According to HSEsol, the GeSc$_2$Te$_4$ (100) surface [I$\bar{4}$m2] (d$_{slab}$ = 14.6 Å) has an EA of 4.01 eV.
At the HSE12s level, a sheet of ZrSnS4 [Pmn21] (1 layer) shows an EA of 6.17 eV.
According to HSEsol, a neutral Te vacancy (site 2 of 3) in a sheet of Sb6STe8 (30-atom cell) (remark: doubtful) has an EA of 4.40 eV.
At the HSE03 level, the Ag$_2$PbBr$_4$ (110) surface [C2/m] (d$_{slab}$ = 8.5 Å) shows an EA of 3.17 eV.
At the DFT (r2SCAN) level, the CsAsF$_4$ (100) surface [C2] (d$_{slab}$ = 15.2 Å) shows an EA of 1.86 eV.
According to DFT (PBEsol), the (100) facet of avogadrite (KBF$_4$) [Pnma] (d$_{slab}$ = 13.0 Å) has an EA of 0.70 eV.
According to r2SCAN+D4, the Rb$_2$SbF$_5$ (001) surface [Cmcm] (d$_{slab}$ = 13.6 Å) has an EA of 1.40 eV.
According to DFT (PBEsol), a (001)-oriented slab of RbNaMgO$_2$ (roughly 9 angstroms thick, using the ordered phase's crystallographic axes, outermost rubidium atoms replaced by cesium) has an EA of 1.58 eV.
At the DFT (r2SCAN) level, the double perovskite MgLa$_2$ZrO$_6$ (010) surface (d$_{slab}$ = 11.5 Å) shows an EA of 1.83 eV.
At the DFT (r2SCAN) level, the ordered MgS$_{0.5}$Te$_{0.5}$ (110) surface [I$\bar{4}$2d] (d$_{slab}$ = 4.3 Å) shows an EA of 2.77 eV.
At the DFT (LDA) level, a 2D sheet of Pb$_2$ZnO$_2$Cl$_2$ [C2/m] (1 ML) shows an EA of 2.93 eV.
According to DFT (r2SCAN), the (101) facet of stishovite (SiO$_2$) (d$_{slab}$ = 9.0 Å) has an EA of 2.27 eV. Measurements on SiO2 (phase not stated) find an electron affinity of 0.9 eV.
According to DFT (PBEsol), a neutral P vacancy defect (VP) (site 4 of 5) in a sheet of AsP$_5$ (30 atoms/cell) (remark: doubtful) has an EA of 4.76 eV.
According to DFT (LDA), the ordered Sc$_{0.25}$In$_{0.25}$Al$_{0.5}$N (11$\bar{2}$0) surface [P3m1] (d$_{slab}$ = 5.0 Å) has an EA of 3.90 eV.
At the DFT (PBEsol) level, the Zn$_3$Se$_2$Te (010) surface [Cc] (d$_{slab}$ = 6.1 Å) shows an EA of 3.75 eV.
According to HISS, the ZnAlPS (11$\bar{2}$0) surface [R3m] (d$_{slab}$ = 5.7 Å) has an EA of 4.18 eV.
At the EV93 level, a sheet of IrSF [P3m1] (4 layers) (remark: doubtful) shows an EA of 3.40 eV.
According to hybrid DFT (HSE06), the ordered Hg$_{0.75}$Zn$_{0.25}$Te (11$\bar{2}$0) surface [R3m] (d$_{slab}$ = 6.8 Å) has an EA of 3.82 eV.
At the DFT (LDA) level, a sheet of At2Br [C2] (3 layers) shows an EA of 5.50 eV.
At the DFT (PBEsol) level, the CaYAgS$_3$ (100) surface [P2$_1$/m] (d$_{slab}$ = 14.6 Å) shows an EA of 4.54 eV.
At the DFT (r2SCAN) level, the ordered ZnS$_{0.25}$Se$_{0.75}$ (11$\bar{2}$0) surface [P3m1] (d$_{slab}$ = 3.9 Å) shows an EA of 2.99 eV.
At the DFT (r2SCAN) level, a substitutional Hf impurity at the Zr site (HfZr) in a sheet of ordered Zr$_{0.5}$Ti$_{0.5}$S$_2$ (site fraction 1/6) shows an EA of 5.68 eV.
At the DFT (PBEsol) level, the Cu$_2$CdIn$_2$Se$_5$ (010) surface [Cm] (d$_{slab}$ = 6.2 Å) shows an EA of 4.59 eV.
At the DFT (r2SCAN) level, the Ga$_2$GeTe (110) surface [I$\bar{4}$2d] (d$_{slab}$ = 4.2 Å) shows an EA of 3.86 eV.
At the HISS level, a (101) film of RbIF (about 8 Å thick (on the ordered crystal's own axes)) shows an EA of 2.13 eV.
At the hybrid DFT (HSE06) level, the Rb$_2$PoCl$_6$ (101) surface [I4/m] (d$_{slab}$ = 6.0 Å) shows an EA of 2.98 eV.
According to DFT (LDA), the Cs$_2$GeCl$_5$Br (100) surface [I4mm] (d$_{slab}$ = 7.3 Å) has an EA of 4.68 eV.
According to DFT (r2SCAN), the CdZn$_2$S$_2$Se (11$\bar{2}$0) surface [R3m] (d$_{slab}$ = 3.9 Å) has an EA of 3.33 eV.
According to DFT (r2SCAN), the double perovskite Y$_2$CoMnO$_6$ (010) surface (d$_{slab}$ = 5.6 Å) has an EA of 4.71 eV.
According to rev-vdW-DF2, a 2D sheet of ordered In$_{0.5}$Ga$_{0.5}$S [P6$_3$mc] (1 ML) (remark: doubtful) has an EA of 4.85 eV.
According to DFT (LDA), a sheet of HfZrTi2S8 [C2/m] (1 layer) has an EA of 5.93 eV.
According to HSEsol, the (100) surface of LaAuO3 [P21/m] (3.8 Å film) has an EA of 1.81 eV.